{"formula": "ZrPdNiSn", "sg": "F-43m", "xc": "HSE06", "elastic constant C44 [GPa]": 70.08, "ν (Hill average)": 0.385}